Calculated properties

LaNi₃Cu₂ (No. 191), neutral Vac_La defect, 36-atom simulation cell by r2SCAN+SOC -> density of states within about 0.4 eV of the Fermi level 0.807 states/eV per atom
C40 VSi2 (P6422), (11-20) surface, 9.8 Å film by DFT (r2SCAN) -> work function 4.35 eV [experimental value: VSi2 (P6222): work function 3.2 eV (298 K)]
Ba₂TiSe₄ (No. 139), (100) facet, film 12.3 angstroms in thickness by optB88-vdW (remark: doubtful: the cell's symmetry or starting geometry may have kept it from a lower structure) -> electron affinity 4.41 eV
Nb4IrPd3Si4 (Pm), Mo substituting for Nb (site 3 of 4), 1 in 8 by DFT (r2SCAN) -> substitution energy 1.04 eV